- gaseous CH2FCHF2, name: 1,1,2-trifluoroethane: PBE0-D3(BJ)//ωB97X-D3(BJ) first vertical ionization energy 12.33 eV, IE_ad 11.23 eV
- gaseous POF, name: fluorooxophosphorus: ωB97M-V//ωB97X-D3(BJ) (remark: not checked against measurements) first vertical ionization energy 12.10 eV, IE_ad 11.93 eV, E(neutral) − E(anion) with both at the neutral equilibrium geometry 0.41 eV, electron affinity E(optimized neutral) − E(optimized anion) 0.68 eV, anion VDE 0.92 eV
- gaseous Al(CF3)2, name: bis(trifluoromethyl)aluminium: B2GP-PLYP-D3(BJ)//ωB97X-D3(BJ) (remark: not checked against measurements) first vertical ionization energy 9.16 eV, adiabatic ionization energy (rearranged cation) 4.94 eV, E(neutral) − E(anion) with both at the neutral equilibrium geometry 2.04 eV, electron affinity E(optimized neutral) − E(optimized anion) 2.55 eV, anion VDE 3.00 eV
- gaseous TiMe3, name: trimethyltitanium: r2SCAN-D4//ωB97X-D3(BJ) (remark: not checked against measurements) first vertical ionization energy 7.14 eV, IE_ad 6.77 eV, E(neutral) − E(anion) with both at the neutral equilibrium geometry 0.21 eV